Computed values

With r2SCAN+rVV10, we obtain for Au1 Ca2 Co3 (space group R3̄m, no. 166) a density of states within about 0.2 eV of the Fermi energy of 0.605 states/eV per atom, a DOS spin polarization near E_F of -59.54 %, a G_VRH of 42.51 GPa, a Hill-averaged Young's modulus of 109.3 GPa, a C11 of 158.0 GPa and a C12 of 66.15 GPa. Calculations on NiAgCu2In2 (space group P3m1) with r²SCAN yield a density of states within about 0.2 eV of the Fermi energy of 0.292 states/eV per atom, a G_VRH of 38.93 GPa, a Hill-averaged Young's modulus of 105.1 GPa, a C11 of 195.2 GPa, a C12 of 102.7 GPa and a C13 of 62.21 GPa. With LAK, we obtain for rock-salt TaC (space group Fm-3m) (-2.4% biaxial strain in the (111) plane) a density of states within about 0.2 eV of the Fermi energy of 0.283 states/eV per atom, an average Fermi velocity of 10.54 10⁵ m/s, an elastic strain energy of 28.84 meV atom⁻¹ and a mean in-plane stress σ_∥ (positive = tensile) of -17.31 GPa. Calculations on cobalt monogermanide (space group P6₃/mmc, no. 194) (initialized in the P63/mmc phase) with r2SCAN+rVV10 yield a density of states within about 0.2 eV of the Fermi energy of 0.529 states/eV per atom, an average Fermi velocity of 5.197 10⁵ m/s and an energy relative to the C2/m phase of 59.10 meV atom⁻¹. With HSE, we obtain for RuAg (space group Pm-3m) a density of states within about 0.2 eV of the Fermi energy of 0.789 states/eV per atom and an average Fermi velocity of 6.668 10⁵ m/s. With HSE, we obtain for Ag1 Au2 In1 (space group I4/mmm, no. 139) (in the unit cell of Au₂CuIn) a density of states within about 0.2 eV of the Fermi energy of 0.220 states/eV per atom and an average Fermi velocity of 16.47 10⁵ m/s. Calculations on Zr3S4Te2 (space group P3m1) (at 6 GPa) with rev-vdW-DF2 yield a density of states within about 0.2 eV of the Fermi energy of 0.292 states/eV per atom. Calculations on Pt2 Se4 Te2 Zr1 (space group P3m1, no. 156) with HSE yield a density of states within about 0.2 eV of the Fermi energy of 0.105 states/eV per atom. With BLYP, we obtain for Bi1 Ga1 In6 (space group P4/mmm, no. 123) a density of states within about 0.2 eV of the Fermi energy of 0.549 states/eV per atom. Calculations on Ru2 Si2 U1 (space group I4/mmm, no. 139) with OFR2 (remark: not the ground state) yield a density of states within about 0.2 eV of the Fermi energy of 0.686 states/eV per atom, a DOS spin polarization near E_F of 29.84 % and a maximum atom-resolved spin moment of 2.057 Bohr magnetons. As measured, Ru2 Si2 U1 (I4/mmm) has an ordered moment of 0.03 μB (for U, approximate saturation moment). With GGA-PBEsol, we obtain for Sr2ZrIrO6 (space group C2/m) a density of states within about 0.2 eV of the Fermi energy of 0.498 states/eV per atom, a G_VRH of 50.24 GPa, a Hill-averaged Young's modulus of 137.8 GPa, a maximum atom-resolved spin moment of 0.321 Bohr magnetons, a VRH Poisson's ratio of 0.372 and a longitudinal sound velocity v_l (polycrystalline) of 5.863 km/s. Calculations on Au1 In1 Ni2 Sn4 (space group P3̄m1, no. 164) with GGA-PBEsol yield a density of states within about 0.2 eV of the Fermi energy of 0.410 states/eV per atom, a G_VRH of 37.88 GPa, a Hill-averaged Young's modulus of 99.67 GPa, a C11 of 139.5 GPa, a C12 of 69.43 GPa and a C13 of 57.67 GPa. Calculations on Bi4 Hg5 Sr1 (space group P3̄m1, no. 164) with mTASK yield a density of states within about 0.2 eV of the Fermi energy of 0.334 states/eV per atom. Calculations on Ni2 Ru3 (space group Immm, no. 71) with r²SCAN yield a density of states within about 0.2 eV of the Fermi energy of 1.311 states/eV per atom, a G_VRH of 138.6 GPa, a Hill-averaged Young's modulus of 357.9 GPa, a VRH Poisson's ratio of 0.291, a longitudinal sound velocity v_l (polycrystalline) of 6.471 km/s and a shear sound speed (polycrystalline) of 3.512 km/s. With GGA-PBEsol, we obtain for Au5 Zr3 (space group P4/mmm, no. 123) a density of states within about 0.2 eV of the Fermi energy of 0.645 states/eV per atom. Calculations on As2 B2 N1 Sb1 (space group Imm2, no. 44) with GGA-PBEsol yield a density of states within about 0.2 eV of the Fermi energy of 0.253 states/eV per atom. With DFT-LDA, we obtain for Ni1 O6 Re1 Sr2 (space group I4/m, no. 87) a density of states within about 0.2 eV of the Fermi energy of 0.682 states/eV per atom, a DOS spin polarization near E_F of 0.24 % and a maximum atom-resolved spin moment of 1.345 Bohr magnetons. Calculations on S4 Se2 Ta1 V2 (space group P3m1, no. 156) with r2SCAN+D3(BJ) yield a density of states within about 0.2 eV of the Fermi energy of 0.328 states/eV per atom, a DOS spin polarization near E_F of -8.42 % and a maximum atom-resolved spin moment of 1.025 Bohr magnetons. With SG4, we obtain for Ni4CuAl3 (space group Pmmm) a density of states within about 0.2 eV of the Fermi energy of 0.582 states/eV per atom. Calculations on Ag2 Pt6 Zn1 (space group Fmmm, no. 69) ((001) plane strained biaxially by +3.6%) with GGA-PBEsol yield a density of states within about 0.2 eV of the Fermi energy of 0.978 states/eV per atom, an elastic strain energy of 23.26 meV atom⁻¹ and a mean in-plane stress σ_∥ (positive = tensile) of 6.159 GPa. Calculations on Co4 Ti5 W1 (space group P4/mmm, no. 123) with AM05 yield a density of states within about 0.2 eV of the Fermi energy of 1.048 states/eV per atom. With HSE, we obtain for Sn2 Te3 (space group R3̄m, no. 166) (+3% biaxial strain in (0001), no Poisson relaxation) a density of states within about 0.2 eV of the Fermi energy of 0.281 states/eV per atom. With r2SCAN+rVV10, we obtain for Au1 Fe1 Pd3 (space group Cmcm, no. 63) (in the unit cell of FePd₃Cu) a density of states within about 0.2 eV of the Fermi energy of 0.463 states/eV per atom, a DOS spin polarization near E_F of -42.52 % and a maximum atom-resolved spin moment of 3.478 Bohr magnetons. Calculations on Nb2 Ti3 V4 (space group P3̄m1, no. 164) (+2% biaxial strain in (0001), no Poisson relaxation) with GGA-PBEsol yield a density of states within about 0.2 eV of the Fermi energy of 1.263 states/eV per atom, an elastic strain energy of 11.92 meV atom⁻¹ and a mean in-plane stress σ_∥ (positive = tensile) of 5.996 GPa. With r2SCAN+rVV10, we obtain for As1 B2 In2 P3 (space group P3m1, no. 156) a density of states within about 0.2 eV of the Fermi energy of 0.276 states/eV per atom. Calculations on Ca1 Ga2 Y1 Zn2 (space group P3̄m1, no. 164) with DFT-LDA yield a density of states within about 0.2 eV of the Fermi energy of 0.421 states/eV per atom. Calculations on NaAc2FeSe6 (space group Fm-3m) with LDA (VWN) yield a density of states within about 0.2 eV of the Fermi energy of 0.826 states/eV per atom, a DOS spin polarization near E_F of -43.63 % and a maximum atom-resolved spin moment of 1.864 Bohr magnetons. With v2-sregTM, we obtain for Cs1 F6 Pt1 (space group R3̄m, no. 166) (-3% strain along [11̄00], no Poisson relaxation) (remark: doubtful: a control may not isolate what it is meant to, or may not be quite as described) a density of states within about 0.2 eV of the Fermi energy of 1.574 states/eV per atom. With vdW-DF3-opt2, we obtain for Hf4Ru5Zn (space group P4/mmm) a density of states within about 0.2 eV of the Fermi energy of 0.354 states/eV per atom. With MS-PBEl, we obtain for Ag2 Co2 In3 Sb3 (space group P3m1, no. 156) (uniaxial [11̄00] strain of -2.4%) a density of states within about 0.2 eV of the Fermi energy of 0.502 states/eV per atom. Calculations on Mo1 Te6 V2 (space group C2/m, no. 12) (uniaxial [100] strain of -0.75%) with rMS-RPBEl (remark: doubtful) yield a density of states within about 0.2 eV of the Fermi energy of 0.365 states/eV per atom. With HSE, we obtain for Ni1 Si3 Ti1 (space group Cmmm, no. 65) a density of states within about 0.2 eV of the Fermi energy of 0.195 states/eV per atom.